Simulation summary

We ran DD-PBE0 on HSE06 geometries on a defect pair of the N vacancy and Sc at the Ga position in wurtzite gallium mononitride (charge +2, spin 1/2, about Cs symmetry, nucleus: Sc with 3 N at 2.02 to 2.05 Å, part of the defect and with the most spin) (remark: transition-metal guests' couplings missed their lab check) and found that its isotropic ⁴⁵Sc hyperfine coupling constant A_iso is 165 MHz and its b(⁴⁵Sc) (where A_∥ = a + 2b) is 19.0 MHz.
We ran DD-PBE0 on HSE06 geometries on a defect pair of interstitial Cu and Sc at the Hf position in monoclinic hafnium(IV) oxide in P21/c (charge -1, spin 1/2, about C1 symmetry, nucleus: Sc with 7 O at 2.11 to 2.31 Å and 1 Cu at 2.58 Å, part of the defect, 2.58 Å from the atom with the most spin) (remark: transition-metal guests' couplings missed their lab check; this charge is never the stable one) and found that its isotropic ⁴⁵Sc hyperfine coupling constant A_iso is -2.05 MHz and its b(⁴⁵Sc) (where A_∥ = a + 2b) is 0.40 MHz.